[HSE06] α-quartz SiO2, As-on-Si substitution (As_Si), q = 0, S = 1/2, approximately C2 symmetry (remark: this charge is never the stable one): net spin on all the As atoms = 0.40 electrons, net spin on all the O atoms = 0.59 electrons, net spin on all the Si atoms = 0.01 electrons